Computed values

compound; symmetry; method; remark; result
As4Ga3In2Sb; #160; r²SCAN; -; "lattice constant a 4.202 Å; lattice constant c 51.53 Å"
Ag3AsCa3P2; #189; PBEsol; without LO-TO splitting; highest zone-center phonon 270 cm⁻¹